Computed values

r²SCAN+rVV10 run on Y7FeCl12 (R-3) finished: valence-band separation Ev1 − Ev2 within the VBM spin channel = 0.07 eV
r²SCAN run on EuSrGe₂N₄ (I4̄) finished: valence-band separation Ev1 − Ev2 within the VBM spin channel = 0.00 eV, splitting between the highest spin-up and highest spin-down valence states = 2.44 eV
r²SCAN+U run on Tl₃NiMn₂Cl₉ (thallium nickel manganese chloride) (P3̄m1) finished: valence-band separation Ev1 − Ev2 within the VBM spin channel = 0.00 eV
r²SCAN+U run on MgFe2NbO6 (P1) finished: valence-band separation Ev1 − Ev2 within the VBM spin channel = 1.40 eV, splitting between the highest spin-up and highest spin-down valence states = 1.04 eV